CsIn₄Cl₅ in C2/m | r2SCAN+SOC | spin splitting of the valence band 0.00 meV | k-linear spin-splitting coefficient of the valence band 0.00 eV Å | spin-splitting energy ΔE (CB) 0.00 meV | conduction-band spin-splitting coefficient α 0.00 eV Å
Mg₂ZnGa₈ in P4/mmm | r²SCAN | shear modulus μ 13.2 GPa | modulus of elasticity 36.8 GPa | Poisson's ratio ν 0.40 | ρ 5.66 g/cm3 | incompressibility K 59.6 GPa | A_U 1.6